Calculated properties

At the RPBE on r2SCAN geometries level, interstitial Be in TiB2 in P6/mmm (remark: not checked against measurements; may not be converged with the cell's size; it pushes an atom of B off its site) shows an E_sol(Be) vs. bulk Be of 5.87 eV. According to RPBE on rescaled r2SCAN geometries, He at a vacancy trap on the Ru sublattice of RuO2 (ruthenium dioxide) in P42/mnm, no. 136 (6-fold O-coordinated He, E_f(V_Ru) included, relative to He(g) and removed Ru in its elemental phase) (remark: not checked against measurements; run without spin, though r2SCAN would give the crystal moments) has a solution energy without ZPE correction of 3.10 eV and a solution energy including r2SCAN zero-point energy of 3.18 eV. According to DD-PBE0 on r2SCAN geometries, an interstitial Zr impurity in hydrogenated silicon nitride dielectric (amorphous SiN:H, [H] = 20 at.%) (charge state +4, EF at midgap, averaged over the lowest-energy site of each cell) (remark: not checked against measurements; the glass is a bond-switching model) has a solution energy relative to a free Zr atom of -2.23 eV. According to RPBE on r2SCAN geometries, Be at the Si position in NiSi (nickel monosilicide) in Pnma, no. 62 (remark: not checked against measurements) has a heat of solution of beryllium (references: bulk Be and bulk Si) of 0.35 eV. At the HSE06 on r2SCAN geometries level, an additional rhodium atom in the amorphous Al2SiO5 matrix (charge state +3, EF at midgap, averaged over the lowest-energy site of each cell) (remark: not checked against measurements; a learned potential made the glass) shows a solution energy relative to a free Rh atom of 0.49 eV. According to r2SCAN, In at the C position in TaC (tantalum carbide) in Fm-3m, no. 225 (remark: not checked against measurements) has a defect formation energy of dissolved In, carbon chemical potential from diamond, In from its bulk of 8.62 eV. At the DD-PBE0 on r2SCAN geometries level, an additional nickel atom in the amorphous Zn2SiO4 matrix (net charge 0, mean of per-cell minimum-energy sites) (remark: not checked against measurements; a learned potential made the glass; charge or spin leaves the guest in some cells; an electronic state is unsure) shows a solution energy relative to a free Ni atom of -1.81 eV. At the optB86b-vdW on r2SCAN geometries level, Rh at the Si position in ZrSi2 (zirconium disilicide) in Cmcm, no. 63 (most favorable crystallographically distinct site, rich conditions limited only by the pure elements or spontaneous vacancies, no other intermetallics or compounds included) (remark: not checked against measurements) shows a heat of solution of bulk rhodium at the Zr-rich limit of -1.36 eV and a heat of solution of bulk rhodium at the Si-rich limit of -0.35 eV. At the PBEsol on r2SCAN geometries level, Bi on B's site in ZrB2 in P6/mmm (rich limits set by the pure elements or spontaneous vacancies, ignoring other compounds) (remark: not checked against measurements; may not be converged with the cell's size) shows a heat of solution of bulk bismuth at the Zr-rich limit of 8.15 eV and a heat of solution of bulk bismuth at the B-rich limit of 9.77 eV. At the RPBE on rescaled r2SCAN geometries level, Br at a vacancy trap on the Si sublattice of VSi2 (vanadium disilicide) in P6222, no. 180 (Br coordination: 5 V + 9 Si, vacancy E_f included, Br ref.: HBr with H2 evolved, Si ref.: pure element) (remark: not checked against measurements) shows a solution energy without ZPE correction of 4.19 eV and a solution energy including r2SCAN zero-point energy of 4.21 eV. According to r2SCAN, Ga at the Al position in RhAl (rhodium aluminide) in Pm-3m, no. 221 (chemical potentials bounded by the elemental phases or spontaneous vacancy formation, competing compounds not considered) (remark: not checked against measurements) has a heat of solution of bulk gallium at the Rh-rich limit of -1.25 eV and a heat of solution of bulk gallium at the Al-rich limit of 0.53 eV. At the r2SCAN level, Rh at the Ni position in Ni2Si (dinickel silicide) in Pnma, no. 62 (most favorable crystallographically distinct site, rich conditions limited only by the pure elements or spontaneous vacancies, no other intermetallics or compounds included) (remark: not checked against measurements) shows a heat of solution of bulk rhodium at the Ni-rich limit of -0.37 eV and a heat of solution of bulk rhodium at the Si-rich limit of -1.16 eV.